Simulation summary

Experiment gives CsLaZnTe3 (Cmcm) a band gap of 2.12 eV (orthorhombic, approximate). HSE predicts that CsLaZnTe3 (Cmcm) has a calculated electronic band gap of 2.27 eV.
r2SCAN+rVV10 gives LiC8 (R3m) a calculated electronic band gap of 0.00 eV.
HSE gives BaHgAsH (P3m1) a calculated electronic band gap of 0.55 eV.
HSE06+D3 gives NaScCl4 (P2/c) a calculated electronic band gap of 5.28 eV.
HSE gives stannite Cu2HgSiTe4 (I-42m) a calculated electronic band gap of 0.87 eV.
r²SCAN predicts that cesium magnesium tribromide (Pm-3m) has a calculated electronic band gap of 3.44 eV.
HSE predicts that Zn2InAsSe2 (P3m1) has a calculated electronic band gap of 1.12 eV.
r²SCAN predicts that TbTl (P4/mmm) (remark: 4f levels left out) has a calculated electronic band gap of 0.00 eV.